Calculated properties

Calculations on the intermediate in the aqueous cleavage of the Si-H bond of SiH(SiH3)2-H (a cluster model of silicon) by water (helped by ethylenediamine) (3 further explicit waters, etchant at 1 mol/L, associative path; at this point: adduct) with ωB97M-V/SMD//B3LYP-D4 yield a Si-H Wiberg bond order (bond to the leaving group) of 0.90, an intrinsic atomic orbital charge on the central Si of 0.40 e, an intrinsic atomic orbital charge on the leaving H of -0.17 e and a Si-O Wiberg bond order (new bond) of 0.35.

Calculations on the intermediate in the aqueous oxidation of the Si-H bond of SiH2F-H by peracetic acid (3 further explicit waters, etchant at 1 mol/L, multistep oxidation; at this point: adduct) with ωB97M-V/SMD//B3LYP-D4 yield a Si-H Wiberg bond order (bond to the leaving group) of 0.88, an intrinsic atomic orbital charge on the central Si of 1.07 e, an intrinsic atomic orbital charge on the leaving H of -0.21 e and a Si-O Wiberg bond order (new bond) of 0.36.